| Crystal | Case | Theory | Remark | Result |
|---|---|---|---|---|
| (101) surface of α-cristobalite SiO2 with 4.9 Q³ silanols per nm² | reaction O-Si(SiCl3)Cl2* + H2 → O-SiH(SiCl3)Cl* + HCl (co-reactant's ligand exchange; following O-H* + Si2Cl6 → O-Si(SiCl3)Cl2* + HCl; the grafted Si is bonded to one O of the surface; SiCl3 = trichlorosilyl), in-plane supercell area of 1.63 nm² | r2SCAN+rVV10 | - | post-reaction HOMO level of the slab relative to E_vac (any gaseous by-product removed) -7.43 eV; energy of the slab's lowest unoccupied state relative to the vacuum level after reaction and removal of any gas-phase product -1.70 eV; difference in surface-normal dipole per cell, reacted surface without any gaseous product minus the step's starting surface (positive towards the vacuum) 0.04 e Å |
| (0001)-oriented β-Si3N4 covered by NH2 and NH species at respective areal densities of 6.0 and 6.0 per nm² | etch step (*N)SiF3 + H2S(g) → *NH + SiF3(SH)(g) (H2S breaking the last Si-N back bond; once the site has reacted with 2 HF; the site also has a dative bond), simulation cell of 1.50 nm² | r2SCAN+rVV10 | the reference surface relaxed to a lower form | highest occupied level of the slab relative to the vacuum level before reaction -4.98 eV; vacuum-aligned LUMO level of the starting slab -0.92 eV |